[ωB97M-V//r2SCAN+rVV10] hydroxylated monoclinic HfO2(-111), with 2.3 terminal OH and 2.3 bridging OH per nm², reaction O-H* + Hf(NMe2)4 → O-Hf(NMe2)3* + HNMe2 (Hf(NMe2)4 = tetrakis(dimethylamido)hafnium) at a full inhibitor layer of (dimethylamino)trimethylsilane (bound by SiMe3(NMe2) + H* → SiC3H9* + C2H7N; 3.1 per nm²), less one molecule per cell,, 1.31 nm² cell (remark: not checked against measurements; a surface atom is drawn up, over an unknown barrier; the reference layer relaxed to a lower form): reaction energy to the adsorbed products, relative to the separated reactants = -0.86 eV